DFT results

* short-circuited Pt(001)/BaTiO₃(001)/Pt(001) capacitor with a tetragonal P4mm film, thickness 17 cation planes, BaO termination, fcc Pt electrodes matched to the film, ideal abrupt single-domain, top-interface outermost cation layer fully replaced by Pb, P away from the top interface, planes counted from the top interface (the one P points away from): r2SCAN+rVV10 (remark: not checked against measurements) mean cation Bader charge q_Bader in cation plane 13 1.56 e, mean cation Bader charge q_Bader in cation plane 14 2.28 e, mean cation Bader charge q_Bader in cation plane 15 1.57 e, mean cation Bader charge q_Bader in cation plane 16 2.27 e, mean cation Bader charge q_Bader in cation plane 17 1.54 e
* short-circuited capacitor of tetragonal P4mm BaTiO₃ (001) between a SrO-terminated SrRuO₃(001) bottom electrode and a Pd(001) top electrode, 17 cation planes thick, ending in TiO2, cubic perovskite SrRuO3 and fcc Pd strained to fit the film, abrupt single-domain model, polarized away from the top interface, reached by spontaneous reversal from the opposite polarity, planes counted from the interface that the polarization points away from: r2SCAN+rVV10 (remark: not checked against measurements) mean cation Bader charge q_Bader in cation plane 13 2.29 e, mean cation Bader charge q_Bader in cation plane 14 1.56 e, mean cation Bader charge q_Bader in cation plane 15 2.29 e, mean cation Bader charge q_Bader in cation plane 16 1.56 e, mean cation Bader charge q_Bader in cation plane 17 2.28 e